MnHg$_{2}$Ga$_{2}$ (Fmmm), (001) plane strained biaxially by -1.2% by PBE (remark: not the ground state) => density of states within about 0.2 eV of the Fermi level 0.467 states/eV per atom, spin polarisation near the Fermi level -67.21 %, largest spin moment on one atom 1.567 μB
HfTiN (Cmmm), uniaxially strained by +2.4% along [001] by PBEsol => density of states within about 0.2 eV of the Fermi level 0.467 states/eV per atom, energy relative to the unstrained cell 8.942 meV/atom, uniaxial stress, positive in tension 8.673 GPa
L12 LaPb$_{3}$ (Pm-3m), (001) plane strained biaxially by -1% by r2SCAN => density of states within about 0.2 eV of the Fermi level 0.632 states/eV per atom, energy relative to the unstrained cell 0.586 meV/atom, mean in-plane stress, positive in tension -0.409 GPa
ZnAl (R-3m), (0001) plane strained biaxially by +3% by PBE => density of states within about 0.2 eV of the Fermi level 0.321 states/eV per atom, mean Fermi velocity 14.00 10⁵ m/s, energy relative to the unstrained cell 7.966 meV/atom, mean in-plane stress, positive in tension 2.562 GPa
LiLaSnP$_{2}$ (Pmmm) by LDA (VWN) => density of states within about 0.2 eV of the Fermi level 0.300 states/eV per atom
copper antimony ditelluride (CuSbTe$_{2}$) (P3m1) by LDA => density of states within about 0.2 eV of the Fermi level 0.475 states/eV per atom, mean Fermi velocity 4.274 10⁵ m/s
In$_{2}$GaBi$_{3}$ (Imm2) by PBEsol (remark: doubtful) => density of states within about 0.2 eV of the Fermi level 0.109 states/eV per atom
TaVS$_{5}$ (Pm) by PBEsol => density of states within about 0.2 eV of the Fermi level 0.642 states/eV per atom, spin polarisation near the Fermi level 18.60 %, largest spin moment on one atom 0.208 μB
CsCl-type nickel monoaluminide by vdW-DF-cx => density of states within about 0.2 eV of the Fermi level 0.410 states/eV per atom, mean Fermi velocity 7.099 10⁵ m/s
Nb$_{2}$CAs MAX phase (P6$_{3}$/mmc) by WC => density of states within about 0.2 eV of the Fermi level 0.354 states/eV per atom
hexagonal Ni$_{2}$In (P6$_{3}$/mmc) by LAK (remark: doubtful) => density of states within about 0.2 eV of the Fermi level 0.572 states/eV per atom
ordered Hf$_{0.4}$Zr$_{0.6}$N (C2/m), (010) plane strained biaxially by -1.2% by PBEsol => density of states within about 0.2 eV of the Fermi level 0.314 states/eV per atom, energy relative to the unstrained cell 5.838 meV/atom, mean in-plane stress, positive in tension -6.606 GPa
MoFeB$_{8}$ (C2/m), -2.25% axial strain along [010] at fixed cross-section by PBE => density of states within about 0.2 eV of the Fermi level 0.120 states/eV per atom, energy relative to the unstrained cell 6.618 meV/atom, uniaxial stress, positive in tension -11.76 GPa
SnReS$_{4}$, free-standing 2D crystal by PBE (remark: doubtful) => density of states within about 0.2 eV of the Fermi level 0.170 states/eV per atom
PbGeP$_{2}$ (I-42d) by LDA (remark: doubtful) => density of states within about 0.2 eV of the Fermi level 0.050 states/eV per atom
MoSi$_{4}$C$_{5}$ (P3m1) by GFN1-xTB (tight binding) => density of states within about 0.2 eV of the Fermi level 0.311 states/eV per atom, shear modulus (Hill average) 85.46 GPa, Young's modulus (Hill average) 219.8 GPa, elastic constant C11 332.4 GPa, elastic constant C12 115.8 GPa, elastic constant C13 78.36 GPa
Ag$_{6}$InSn (P4/mmm), +3% biaxial strain in (001), no Poisson relaxation by PBEsol (remark: doubtful) => density of states within about 0.2 eV of the Fermi level 0.346 states/eV per atom
titanium carbide (TiC) (P6$_{3}$mc) by LDA => density of states within about 0.2 eV of the Fermi level 0.125 states/eV per atom
hafnium ditelluride (HfTe$_{2}$), free-standing 2D crystal, biaxial strain ε$_{∥}$ = +2% by PBE (remark: doubtful) => density of states within about 0.2 eV of the Fermi level 0.160 states/eV per atom
rocksalt zirconium carbide by LDA => density of states within about 0.2 eV of the Fermi level 0.154 states/eV per atom, mean Fermi velocity 5.573 10⁵ m/s
TiAs (P63/mmc) by SCAN => density of states within about 0.2 eV of the Fermi level 0.459 states/eV per atom
Au$_{3}$Bi$_{3}$In$_{2}$Sn (P3m1), +3% biaxial strain in (0001), no Poisson relaxation by PBE => density of states within about 0.2 eV of the Fermi level 0.485 states/eV per atom, mean in-plane stress, positive in tension 3.247 GPa
MoFe (P4/mmm) by PBEsol => density of states within about 0.2 eV of the Fermi level 0.800 states/eV per atom, spin polarisation near the Fermi level -19.17 %, largest spin moment on one atom 2.561 μB
Cu3Mn3AsSb2 (P3m1) by PBEsol => density of states within about 0.2 eV of the Fermi level 0.510 states/eV per atom, spin polarisation near the Fermi level -26.35 %, largest spin moment on one atom 3.926 μB
Cr$_{2}$Si (P-3m1), (11-20) plane strained biaxially by -0.8% by PBE (remark: doubtful) => density of states within about 0.2 eV of the Fermi level 0.776 states/eV per atom, spin polarisation near the Fermi level -30.16 %, largest spin moment on one atom 1.495 μB, energy relative to the unstrained cell 1.704 meV/atom, mean in-plane stress, positive in tension -2.546 GPa
CoNiGeSi (Pmn2$_{1}$) by PBEsol => density of states within about 0.2 eV of the Fermi level 0.353 states/eV per atom
AlB$_{3}$N$_{3}$As (P3m1), at p = 1 GPa by revPBE+D3(BJ) => density of states within about 0.2 eV of the Fermi level 0.211 states/eV per atom
CuHg$_{4}$As$_{3}$ (P-6m2) by PBE+D3(BJ) => density of states within about 0.2 eV of the Fermi level 0.381 states/eV per atom
Ru3Ir (Pmm2), +1.5% biaxial strain in the (010) plane, other dimensions held by PBEsol => density of states within about 0.2 eV of the Fermi level 0.818 states/eV per atom, mean Fermi velocity 5.740 10⁵ m/s, energy relative to the unstrained cell 15.40 meV/atom, mean in-plane stress, positive in tension 11.81 GPa
ReSSe (P-6m2), keeping the WSSe lattice by PBE => density of states within about 0.2 eV of the Fermi level 0.826 states/eV per atom, spin polarisation near the Fermi level 16.29 %, largest spin moment on one atom 0.376 μB
half-Heusler MgPtSb by r2SCAN => density of states within about 0.2 eV of the Fermi level 0.391 states/eV per atom, mean Fermi velocity 8.493 10⁵ m/s
ruthenium(III) bromide (RuBr$_{3}$) (P6$_{3}$/mcm), (0001) plane strained biaxially by -2.4% by PBE+D3(BJ) => density of states within about 0.2 eV of the Fermi level 0.719 states/eV per atom, energy relative to the unstrained cell 4.322 meV/atom, mean in-plane stress, positive in tension -1.008 GPa